Computed values

gaseous YBr2(NH2)⁻, doublet, anion of: amidodibromoyttrium
functional: ωB97X-D3(BJ)
r(Y-Br) (center to ligand): 2.678 Å
yttrium–nitrogen distance: 2.149 Å
θ_Br-Y-Br: 119 °
angle Br-Y-N: 109 °

gaseous YBr3⁻, doublet, anion of: yttrium tribromide
functional: ωB97X-D3(BJ)
r(Y-Br) (center to ligand): 2.655 Å
θ_Br-Y-Br: 117 °

gaseous YBr2⁺, singlet, cation of: yttrium dibromide
functional: ωB97X-D3(BJ)
r(Y-Br) (center to ligand): 2.476 Å
θ_Br-Y-Br: 114 °